Simulation summary

crystal  case  theory  remark  S 2p3/2 core-level binding energy (CLBE, from the surface's pre-adsorption vacuum level, aligned to one measured peak) [eV]
silicon (100) surface (2×1) whose dimers each carry one hydrogen atom and one OH group, with all the groups on the same side of the row  S atom (in F2S, which has no bond to the surface; bonded to 2 F; accepting an H bond from O) of reacted SF4 (split into F2S (with no bond to the surface) and 2 × F (on Si)), adsorbed at a surface density of 0.85 × 10¹⁴ per cm²  PBEsol ΔSCF on r2SCAN+rVV10 geometries  its lab check passed, but had no case like this; the surface is metastable, as it has a lower form; other products may be lower; less sure, as electrons probably drifted into a level that the hole pulls down; a charge-transfer final state, so the main line may lie higher  170.21
clean monoclinic HfO$_2$($\bar{1}$11) surface  S atom (in CH3S; bonded to C, and to 2 Hf of the surface; accepting an H bond from O) of reacted MeSH (split into CH3S (on Hf) and H (on O)), adsorbed at a surface density of 0.76 × 10¹⁴ per cm²  PBEsol ΔSCF on r2SCAN+rVV10 geometries  its lab check passed, but had no case like this; other products may be lower  166.92